hybrid DFT (HSE06) predicts that BaAlAu2Ga in I-4m2 has a density of states within about 0.2 eV of the Fermi level of 0.453 states/eV per atom. r2SCAN+SOC gives TaWTi2C4 in P3m1 a density of states within about 0.2 eV of the Fermi level of 0.490 states/eV per atom. DFT (LDA) predicts that MoSSe in P2_1/m has a density of states within about 0.2 eV of the Fermi level of 0.262 states/eV per atom. HSEsol predicts that PtTe5 in P2/m (strained +2.25% in shear between [010] and [100]) has a density of states within about 0.2 eV of the Fermi level of 0.132 states/eV per atom, an energy relative to the unstrained cell of 1.703 meV/atom and a shear stress of 0.912 GPa. r2SCAN+SOC predicts that Zn4OTe3 in P-43m (remark: doubtful) has a density of states within about 0.2 eV of the Fermi level of 0.143 states/eV per atom. hybrid DFT (HSE06) gives Co2SnGe2 in P-3m1 a density of states within about 0.2 eV of the Fermi level of 0.357 states/eV per atom. hybrid DFT (HSE06) predicts that ScTiInAl in I4/mmm (in the unit cell of ZrScInAl) has a density of states within about 0.2 eV of the Fermi level of 0.286 states/eV per atom, a spin polarisation near the Fermi level of -11.02 % and a largest spin moment on one atom of 1.509 μB. WC+SOC predicts that Ti2Rh in I4/mmm (-1% uniaxial strain along [001]) has a density of states within about 0.2 eV of the Fermi level of 0.511 states/eV per atom and a mean Fermi velocity of 3.845 10⁵ m/s.